We ran LDA on D022 niobium trialuminide (remark: without LO-TO splitting) and found that its top zone-centre optical mode is 370 cm-1. We ran MACE-MPA-0 (machine-learned potential) on SnGeO₄ in Cmmm (applied [100]–[001] shear of +1.5%) (remark: without LO-TO splitting) and found that its top zone-centre optical mode is 733 cm-1.